| formula | case | method | remark | isotropic ⁶⁹Ga hyperfine coupling a [MHz] | axial ⁶⁹Ga hyperfine coupling b (A∥ = a + 2b) [MHz] |
|---|---|---|---|---|---|
| wurtzite gallium nitride | complex formed by lithium substituting for gallium and calcium substituting for gallium (Li_Ga–Ca_Ga), charge -2, spin 1/2, about Cs symmetry, nucleus: Ga with 4 N at 1.94 to 1.96 Å, 3.35 Å from the atom with the most spin | DD-PBE0 on HSE06 geometries | the isotropic part lacks core polarization | -6.20 | 0.48 |